Simulation summary

Q: What does PBEsol ΔSCF on r2SCAN+rVV10 geometries give for a Zn atom (in C2H5Zn; bonded to C, and to 3 Mo of the surface) of the adsorbed product of the step ZnEt2 → ZnEt* + Et* on bare (110)-oriented molybdenum surface (coverage 0.89 per nm²) (remark: its lab check passed, but had no case like this; its calibration, in a metal, may not carry over; the product may have lower forms)?
A: The core-level Zn 2p3/2 binding energy (from the Fermi level, calibrated to one measured line) is 1020.99 eV.

Task: estimate the harmonic transition-state theory on RPBE//rev-vdW-DF2 result for CH3C(O)2CHC(CH2)O* + O* → CH3C(O)2CHC(CH)O* + OH* on Ru(10-11) (remark: close to its periodic image, so may depend on the cell's size).
Answer: log10 of the forward rate constant in s⁻¹ (200 °C, per site at unit coverages) -5.0, log10 of the forward rate constant in s⁻¹ (300 °C, per site at unit coverages) -1.9, log10 of the forward rate constant in s⁻¹ (400 °C, per site at unit coverages) 0.3 and log10 of the backward rate constant in s⁻¹ (300 °C, per site at unit coverages) 5.5

Task: estimate the transition-state theory on rev-vdW-DF2//r2SCAN+rVV10 result for the reaction [C4H9O3P]H* + MoF6 → [C4H9O3P]MoF5* + HF at a full inhibitor layer of butylphosphonic acid (bound by BuPO3H2 → PC4H10O3* + ½ H2; 5.6 per nm²), less one molecule per cell, on clean TiN (100) facet (1.78 nm² cell, gas at 10 Pa) (remark: not checked against measurements; from a constrained structure, not a true saddle; other bonds change too; the adsorbed precursor is ionized, so this holds only at about one per cell; the top may be a constrained point on the way into the layer; with estimated vibrations).
Answer: log10 of the net rate per site in s⁻¹, ignoring competing reactions (250 °C) 4.2, log10 of the net rate per site in s⁻¹, ignoring competing reactions (400 °C) 4.1 and log10 of the net rate per site in s⁻¹, ignoring competing reactions (550 °C) 4.1

Q: What does DFT-r2SCAN give for a Zn atom (bonded to 4 O; 3.84 Å from the defect) at an O vacancy (charge +2; the missing O was bonded to 2 In and 2 Zn; nearest metals Zn at 2.0 Å, In at 2.4 Å, In at 2.4 Å, Zn at 3.0 Å and Ga at 3.4 Å) in amorphous oxide with a metal composition of In:Ga:Zn = 1:1:2 (remark: such values missed their lab check; a learned potential made the glass; includes a lasting rearrangement of the glass)?
A: The quadrupole coupling C_Q of ⁶⁷Zn is -10.4 MHz and the field-gradient asymmetry η is 0.70.

Q: What does DFT (LDA) give for Gd-substituted m-phase Hf0.5Zr0.5O2 (P21/c) with a Gd cation fraction of 12.5% and a compensating O-vacancy fraction of 3.12% (clamped to the polar phase's (111) plane at +2% biaxial strain, in its own lowest orientation, one quasi-random Hf14Zr14Gd4O62 cell) (remark: not checked against measurements)?
A: The mean static permittivity (at fixed strain) is 19.3, the static permittivity normal to the film (at fixed strain, with its long axis at about 55° to the film's normal, its twofold axis at about 55° to the film's normal and the normal within its obtuse angle) is 19.5, the mean optical permittivity is 5.15, the lowest principal static permittivity (at fixed strain) is 17.0, the middle principal static permittivity (at fixed strain) is 19.9 and the highest principal static permittivity (at fixed strain) is 20.9.

Task: estimate the ωB97M-V//ωB97X-D3(BJ) result for the gas-phase dissociation IrCp(C2H4)(CO) → Ir(C2H4)(CO) + Cp (remark: not checked against measurements).
Answer: bond dissociation energy at 0 K 4.09 eV

Task: estimate the r2SCAN + T-matrix and Boltzmann transport result for a Na-for-Zn substitution (Na_Zn) in wurtzite zinc monoxide (charge -1, no free-carrier scattering, 1e20 defects/cm³) (remark: this method missed its lab check on dopants that give free carriers; the defect's scattering is probably a little low; the longest shear waves are probably too slow).
Answer: mean phonon-defect scattering rate (0.5 THz) 0.041 ns⁻¹ and mean phonon-defect scattering rate (1 THz) 0.48 ns⁻¹

Q: What does HSE06 on r2SCAN geometries give for an O atom (bonded to 3 In; to 3 In and 1 Zn without the defect; 2.95 Å from the defect) at an O vacancy holding two H (charge 0; as two H on metals; the missing O was bonded to 2 In and 1 Zn; nearest metals Zn at 1.9 Å, In at 2.0 Å, In at 2.1 Å, In at 3.1 Å and In at 3.4 Å) in In-Zn-O in the amorphous phase (In:Zn at. ratio 1:1) (remark: such values missed their lab check; a learned potential made the glass; includes a lasting rearrangement of the glass)?
A: The quadrupole coupling C_Q of ¹⁷O is 5.51 MHz.

Q: What does RPBE give for Sn segregated to the coincidence interface between Mo(110) and TiN(001) (one solute atom per 0.84 nm², matched at 12:10 surface cells, rotated by 26.2°, TiN strained by -1.9% and -4.1%) (remark: the same calculation in r2SCAN missed its lab check; an idealized interface, with no sites tried inside the TiN; the fracture surfaces are metastable)?
A: The Rice-Wang change in the work of separation per solute atom (negative if embrittling) (solute on the TiN fracture surface) is 0.73 eV.

Q: What does r2SCAN+rVV10 give for a C atom (bonded to 3 H and Al; one of 2 alike) of intact adsorbed AlMe2(OiPr) on β-Si3N4(0001) with 6.0 NH2 and 6.0 NH per nm² (coverage 0.67 per nm²)?
A: The shortest bond length C-H is 1.09 Å, the longest bond length C-H is 1.10 Å, the bond length C-Al is 1.98 Å and the height above the adsorbate-free surface's top heavy atom is 2.7 Å.

Q: What does DFT-HSE06 give for Mn on Si's site in 3C-SiC (space group F-43m) (in its lowest form at each charge) (remark: not checked against measurements)?
A: The relaxation volume (charge 0) is 3.0 Å³, the slope of the formation energy with tensile biaxial strain in the (001) plane (charge 0, minimum over orientations) is -100 meV/%, the slope of the formation energy with tensile biaxial strain in the (001) plane (charge 0, maximum over orientations) is 26 meV/%, the slope of the formation energy with tensile strain under uniaxial stress along [110] (charge 0, minimum over orientations) is -53 meV/% and the slope of the formation energy with tensile strain under uniaxial stress along [110] (charge 0, maximum over orientations) is 14 meV/%.

Task: estimate the HSE06 ΔSCF on r2SCAN+rVV10 geometries result for an S atom (in C6H5S; bonded to C, and to Zr of the surface; accepting an H bond from O) of reacted PhSH (split into C6H5S (on Zr) and H (on O)) on hydroxylated m-ZrO2(-111) at a bridging OH coverage of 4.5 nm⁻² (coverage 0.75 per nm²) (remark: not checked against measurements; other products may be lower).
Answer: core-level S 2p3/2 binding-energy shift (relative to S bonded to H and C in gaseous PhSH) -3.32 eV

Task: estimate the DFT-PBEsol result for the band of the Mo-O stretch of O bonded to Al and Mo (one mode per cell) at the reacting site before the step O-MoF5* + H2O → O-MoF4(OH)* + HF (earlier: MoF6 binds at O-H and loses F as HF) on hydroxylated α-Al2O3(0001), with 15.3 bridging OH per nm² (1.4 nm² cell) (remark: such values missed their lab check in r2SCAN+rVV10).
Answer: harmonic wavenumber 848 cm-1

Task: estimate the DFT-r2SCAN result for an O atom (bonded to 2 In and 1 Ga; 3.06 Å from the defect) at interstitial H (charge -1; as a hydroxyl; nearest metals Ga at 2.5 Å, In at 2.7 Å, Ga at 3.2 Å, In at 3.2 Å and Ga at 3.5 Å) in amorphous In-Ga-Zn oxide (In:Ga:Zn = 2:2:1) (remark: not checked against measurements; a learned potential made the glass; it may ionize in a larger cell; metals trap two of the electrons, and in HSE06 such forms are almost never as stable as charge +1; includes a lasting rearrangement of the glass; without the cell's charged background, about 0.2 eV higher per unit of positive charge; with the core hole its sign may differ).
Answer: initial-state O 1s binding-energy shift (relative to its element's mean in the defect-free film) -0.56 eV and initial-state O 1s binding-energy shift (relative to the same atom without the defect) -0.45 eV

Q: What does DFT-r2SCAN give for an interstitial B atom (B_i) in α-quartz germanium oxide (in the lowest form on its migration path) (remark: not checked against measurements)?
A: The lowest principal value of the elastic dipole (positive if it expands the crystal) (charge +1, Fermi level at the valence band top) is -2.0 eV, the middle principal value of the elastic dipole (positive if it expands the crystal) (charge +1, Fermi level at the valence band top) is 0.9 eV and the highest principal value of the elastic dipole (positive if it expands the crystal) (charge +1, Fermi level at the valence band top) is 9.0 eV.

Task: estimate the HSE06 on r2SCAN geometries result for an O atom (neighbours Ga at 1.90 Å (which has 3 O), Ga at 1.91 Å (4 O), Zn at 2.03 Å (4 O), Zn at 2.36 Å (4 O); 2.59 Å from the defect) at an O vacancy (charge +1; the missing O was bonded to 2 Ga and 1 Zn; nearest metals Ga at 1.7 Å, Ga at 1.7 Å, Zn at 2.0 Å, Zn at 3.1 Å and Zn at 3.5 Å) in amorphous oxide with a metal composition of In:Ga:Zn = 1:3:6 (remark: not checked against measurements; a learned potential made the glass; this form is never the stable one in HSE06).
Answer: isotropic ¹⁷O hyperfine coupling -87.0 MHz, principal ¹⁷O hyperfine value (smallest in size) -78.0 MHz, principal ¹⁷O hyperfine value (middle in size) -79.0 MHz and principal ¹⁷O hyperfine value (largest in size) -104 MHz

Q: What does HISS give for near-interface H interstitial in Si2N2O/Si(001) (4.5 Å into the amorphous Si2N2O from interface 2, bonded to 1 N at charge +1, bonded to 2 Si at charge -1, Fermi level at the VBM of Si, against H2 molecules) (remark: one site in one model; not checked against measurements)?
A: The formation energy (charge 0) is 2.72 eV and the formation energy (charge -1) is 2.83 eV.

Task: estimate the ωB97M-V//ωB97X-D3(BJ) result for gaseous ReBr3 (name: rhenium tribromide).
Answer: ground-state spin multiplicity 5

Task: estimate the PBEsol at r2SCAN's lattice result for F on O's site next to a vacancy of Si in α-quartz SiO2 (space group P3221) (charge 0, C1 symmetry).
Answer: bond length F-Si (at the defect) 1.578 Å and bond length O-O (at the defect) 1.445 Å

Task: estimate the ωB97M-V/C-PCM//B3LYP-D4 result for the aqueous Si(OSiH3)2F-OSiH3 + H3PO4 reaction (Si–O cleavage, SiO2 cluster model) (3 further explicit waters, etchant at 1 mol/L, associative path) (remark: this method missed its lab check; in ωB97M-V/SMD it lies below a neighboring minimum, so is no barrier from that side).
Answer: Gibbs energy of the second transition state relative to the separated reactants (H transfer, 25 °C) 62.7 kJ/mol and Gibbs energy of the third transition state relative to the separated reactants (Si-O breaks, 25 °C) 61.7 kJ/mol

Q: What does scalar-relativistic ωB97M-V give for an isolated neutral Li–Tl atom pair (lowest electronic state found, relative to the separate atoms) (remark: not checked against measurements)?
A: The interaction energy (0.4 Å apart) is 780.7 eV, the interaction energy (0.45 Å apart) is 564.1 eV, the interaction energy (0.5 Å apart) is 417.5 eV and the interaction energy (0.6 Å apart) is 243.5 eV.

Task: estimate the transition-state theory on rev-vdW-DF2//r2SCAN+rVV10 result for the reaction HfCl4 → HfCl3* + Cl* at a full inhibitor layer of acetylacetone (enol) (bound by Hacac → C5H7O2* + ½ H2; 2.7 per nm²) on Co (0001), bare (1.47 nm² cell, gas at 10 Pa) (remark: not checked against measurements; from a constrained structure, not a true saddle; the inhibitors move aside, over an unknown barrier; the product can fall back, so it assumes a further step that takes 1 s; the top may be a constrained point on the way into the layer; with estimated vibrations).
Answer: log10 of the net rate per site in s⁻¹, ignoring competing reactions (150 °C) -5.1, log10 of the net rate per site in s⁻¹, ignoring competing reactions (250 °C) -6.5 and log10 of the net rate per site in s⁻¹, ignoring competing reactions (350 °C) -7.4

Task: estimate the r2SCAN+rVV10 result for the reaction Si-O + HF → Si-F + H-O of one molecule with one Si-O bond in amorphous SiOCN with 11% H (modelled as Si40O40N18C10H14) (at one 1.62 Å bond picked as typical, with the attacked Si bonded to 3 O and 1 N, and the leaving O to 2 Si at an angle of 120° to the bond, at the transition state) (remark: the glass is a bond-switching model; the attacked bond doesn't fully break; a higher saddle may lie on the way).
Answer: imaginary wavenumber with the rest of the glass held still 265 cm-1, distance from the attacked Si to the leaving O 1.74 Å, distance from the attacked Si to the molecule's F 2.02 Å, distance from the molecule's F to the transferred H 1.38 Å and distance from the leaving O to the transferred H 1.06 Å

Task: estimate the DFT-r2SCAN result for In in solid solution in titanium trialuminide (TiAl3) (space group I4/mmm, No. 139) (rich limits set by the pure elements or spontaneous vacancies, ignoring other compounds) (remark: this method missed its lab check; this route is in doubt).
Answer: equilibrium activation energy of diffusion by Al vacancies, from its most stable site (Ti-rich) 2.75 eV and equilibrium activation energy of diffusion by Al vacancies, from its most stable site (Al-rich) 3.33 eV